Computed values

[mBJ] rhombohedral LiFeO3 in R-3, no. 148: magnetic moment per atom = 0.0 μ_B/atom
[HSE03] V2Al3Zn3 in C222: magnetic moment per atom = 0.4 μ_B/atom
[BEEF-vdW] monoclinic GdYO2F2 in C2/m, no. 12: magnetic moment per atom = 1.2 μ_B/atom
[DFT-r2SCAN] orthorhombic Ni3Ag in Pmm2, no. 25: magnetic moment per atom = 0.5 μ_B/atom
[DFT (LDA)] rhombohedral CoNi3 in R-3m, no. 166, +0.8% biaxial strain in the (0001) plane: magnetic moment per atom = 0.9 μ_B/atom; vs measured: unstrained CoNi3 (Fm-3m): saturation moment per atom 0.9 μB (extrapolated to 0 K and infinite field, magnetic induction)
[PBEsol+SOC] orthorhombic MnPt2 in Immm, no. 71 (remark: not the ground state): magnetic moment per atom = 1.2 μ_B/atom
[AM05+U] BaCo2F6 in P-31m, +1.6% uniaxial strain along [11-20]: magnetic moment per atom = 0.7 μ_B/atom
[DFT (LDA)] rhombohedral LaFeO3, at 5 GPa: magnetic moment per atom = 0.6 μ_B/atom; vs measured: LaFeO3 (orthorhombic perovskite, Pnma) at ambient pressure: saturation moment per atom 0.0088 μB (single crystal, in a saturating field, weak ferromagnetic moment of canted antiferromagnet)
[HISS] MnPtF6 in R-3, +1% uniaxial strain along [11-20]: magnetic moment per atom = 0.0 μ_B/atom
[DFT-PBEsol] rhombohedral NaFe2BiO6 in R3, no. 146: magnetic moment per atom = 0.6 μ_B/atom
[r²SCAN+SOC] trigonal CMn2 in P-3m1, no. 164, on the lattice of CV2: magnetic moment per atom = 1.8 μ_B/atom
[r²SCAN+SOC] cubic CrMn2Ga in Fm-3m, no. 225 (remark: doubtful: the run may have ended in a false, metastable or unconverged electronic or spin state): magnetic moment per atom = 2.9 μ_B/atom
[DFT-HSE06] magnetite (Fe3O4), -3% uniaxial strain along [001]: magnetic moment per atom = 2.0 μ_B/atom; vs measured: unstrained Fe3O4 (inverse spinel, Fd-3m): saturation moment per atom 0.586 μB (low temperature)
[PBEsol+U] rhombohedral ZnLa2VO6 in R-3, no. 148: magnetic moment per atom = 0.1 μ_B/atom
[BEEF-vdW] tetragonal InMnSn in P4/nmm, no. 129: magnetic moment per atom = 1.1 μ_B/atom
[mTASK] monoclinic K2CrOCl5 in Cm, no. 8: magnetic moment per atom = 0.1 μ_B/atom